First-principles data

Formula, System, Functional, Remark, Result
"amorphous Si46N32C26H28 (SiCN:H, [H] = 21 at.%)", "reaction Si-H + HF → Si-F + H2 of one molecule with one Si-H bond, at one 1.49 Å bond picked as typical, with the attacked Si bonded to H at 1.49, N at 1.81, C at 1.94 and C at 2.13 Å, and the leaving H to 1 Si", r2SCAN on r2SCAN+rVV10 geometries, the same calculation in r2SCAN+rVV10 missed its lab check on reaction energies; the glass is a bond-switching model; this glass's gap and easiest reactions may be those of defects, "reaction energy ΔE (from the isolated molecule and bare glass, byproduct released as gas, negative if favorable) -1.47 eV"
amorphous SiO2 with 4.1 OH per nm², "reaction [C8H11O2Si]* + Ru(tmm)(CO)3 → [C8H11O2Si]Ru(tmm)(CO)2* + CO (Ru(tmm)(CO)3 = tricarbonyl(trimethylenemethane)ruthenium) at a full inhibitor layer of trimethoxy(phenyl)silane (bound by SiPh(OMe)3 + H* → SiC8H11O2* + CH4O; 2.1 per nm²), 1.45 nm² cell", optB88-vdW//r2SCAN+rVV10, not checked against measurements; one patch of a glass that a learned potential made; the slab has a lower form, "E(adsorbed products) − E(separated reactants) 0.67 eV; reaction energy including product desorption, relative to the separated reactants 0.84 eV"
the reaction Al(CH3CH(CH2)CH3)2(dmap)* → Al(CH3CH(CH2)CH3)2* + dmap* on Al/Ni-terminated NiAl(110), dmap: 1-dimethylamino-2-propoxide, rev-vdW-DF2, this method puts whole depositions too far uphill, energy of reaction with all species adsorbed separately 0.40 eV
surface reaction NH3(ads) + O(ads) → NH2(ads) + OH(ads) on Si-terminated hexagonal MoSi2(10-11), -, r2SCAN+rVV10//rev-vdW-DF2, not checked against measurements, energy of reaction with all species adsorbed separately -0.55 eV